Calculations on a free-standing 2D crystal of hexagonal TaTe2 (P6_3/mmc) (5 layers) with rSCAN yield an electronic density of states near the Fermi level (within about 0.2 eV) of 0.759 states/eV per atom.
With optB88-vdW, we obtain for a sheet of 3R-NbS2 (R3m) (5 layers) an electronic density of states near the Fermi level (within about 0.2 eV) of 0.970 states/eV per atom.
Calculations on orthorhombic TiTaSiGe (1 0 0) (Pmn2_1) (3.5 Å film) with PBE yield an electronic density of states near the Fermi level (within about 0.2 eV) of 1.181 states/eV per atom.
With PBEsol, we obtain for trigonal TiMoN2 (10-10) (P-3m1) (4.9 Å film) an electronic density of states near the Fermi level (within about 0.2 eV) of 0.523 states/eV per atom.
Calculations on the (010) surface of Pt2AuAg (C2/m) (7.0 Å film) with PBEsol yield an electronic density of states near the Fermi level (within about 0.2 eV) of 0.812 states/eV per atom.
Calculations on the (11-20) surface of FePd (R-3m) (8.0 Å film) with LDA yield an electronic density of states near the Fermi level (within about 0.2 eV) of 0.896 states/eV per atom, a DOS spin polarization near E_F of -61.46 % and a maximum local spin moment of 2.957 μ_B.
Calculations on a sheet of HfSeTe (P-3m1) (1 layer) with PBE+D3(BJ) yield an electronic density of states near the Fermi level (within about 0.2 eV) of 0.222 states/eV per atom.
Calculations on orthorhombic RuIrGe2 (0 1 0) (Pmn2_1) (17.6 Å film) with PBE yield an electronic density of states near the Fermi level (within about 0.2 eV) of 0.477 states/eV per atom.
With PBE, we obtain for the (001) surface of CrB-type CaSi (Cmcm) (11.7 Å film) (remark: doubtful) an electronic density of states near the Fermi level (within about 0.2 eV) of 0.225 states/eV per atom.
Calculations on BaSb2 (C2/m) with PBEsol yield an electronic density of states near the Fermi level (within about 0.2 eV) of 0.272 states/eV per atom and an average Fermi velocity of 5.345 10⁵ m/s.
Calculations on monoclinic RuNi3N (C2/m) with r²SCAN+rVV10 yield an electronic density of states near the Fermi level (within about 0.2 eV) of 0.726 states/eV per atom.
With PBEsol, we obtain for the (100) surface of NaAlGe (P4/nmm) (12.4 Å film) an electronic density of states near the Fermi level (within about 0.2 eV) of 0.100 states/eV per atom.
With PBE, we obtain for tetragonal Hf2RuNi (1 1 0) (P4/mmm) (4.5 Å film) an electronic density of states near the Fermi level (within about 0.2 eV) of 0.648 states/eV per atom.
With PBEsol, we obtain for the (110) surface of SnSb (P4/mmm) (8.7 Å film) (remark: doubtful) an electronic density of states near the Fermi level (within about 0.2 eV) of 0.594 states/eV per atom.
With LDA, we obtain for cubic Pd3In (1 1 1) (Pm-3m) (4.5 Å film) an electronic density of states near the Fermi level (within about 0.2 eV) of 0.925 states/eV per atom.
With PBE, we obtain for the (11-20) surface of Fe3Co2Ni (P-3m1) (8.0 Å film) an electronic density of states near the Fermi level (within about 0.2 eV) of 0.869 states/eV per atom, a DOS spin polarization near E_F of -67.30 % and a maximum local spin moment of 2.969 μ_B.